Calculated properties

Formula & Space group & System & Theory & Remark & Result & experiment \\
\hline
Sn₅Cs₂Si₃B₁₆N₁₆F₂₄ & P1, No. 1 & - & DFT-HSE06 & - & ion-clamped dielectric constant 2.47; frequency of the softest optical mode at the Brillouin-zone center 5 1/cm; maximum phonon frequency ω_max at Γ (with NAC) 1545 1/cm & - \\
MgSc3N4 & Pm-3m & - & DFT-PBEsol & - & modulus of elasticity in shear 125 GPa; Young's modulus 308 GPa & - \\
BiRbCs₂Te₃ & P2₁3, No. 198 & - & r2SCAN+rVV10 & - & compression modulus 9 GPa & - \\
InSI & Pnma & - & r2SCAN+rVV10 & - & E_form -0.61 eV/atom & - \\
CdMgCl₄ & P2/m, No. 10 & temperature: 300 & Boltzmann equation in r2SCAN+rVV10 & - & average lattice thermal conductivity at 300 K from the Boltzmann transport equation with r2SCAN 2.88 W/(m·K); lowest directional κL at 300 K (r2SCAN+vdW) 0.94 W/(m·K); max/min LTC anisotropy at 300 K (DFT-r2SCAN + BTE) 4.72; mode-averaged phonon linewidth normalized by frequency at 300 K in r2SCAN with van der Waals corrections 3.7 %; relative coherence contribution to the lattice thermal conductivity at 300 K (BTE, r2SCAN) 5.98 % & - \\
α-manganese telluride & P6₃/mmc, No. 194 & - & r2SCAN+U & - & total magnetic moment per atom 0.00 Bohr magnetons per atom & - \\
Al₃Zn₃N₅ (0001) & R3m, No. 160 & - & DFT-r2SCAN & may be polar & E_surf 1.44 J m-2 & - \\
strontium disilicide (SrSi₂) & P6₃/mmc, No. 194 & - & DFT-r2SCAN & - & modulus of elasticity in shear 30 GPa; Young's modulus 77 GPa & - \\
Ga₂Cu₂Nd & I4/mmm, No. 139 & - & phonons alone in r2SCAN, at 300 K & - & r2SCAN electron mean free path at 300 K 5.6 nm & - \\
β-lead(II) oxide & Pbcm, No. 57 & - & DFT-r2SCAN & - & density 9.04 g/cc; ΔE vs. competing phases 11 meV per atom; atomization energy per atom 4.07 eV/atom & density 9.641 g/cm³ (massicot, 300 K, X-ray cell volume), cohesive energy 3.4134 eV per atom (yellow, 0 K) \\
BaY2Be2As4 & R-3m & - & r2SCAN+rVV10 & - & modulus of elasticity in shear 43 GPa; Young's modulus 107 GPa & - \\
TiPtSi & F-43m & - & DFT-r2SCAN & - & E_form -1.06 eV/atom & - \\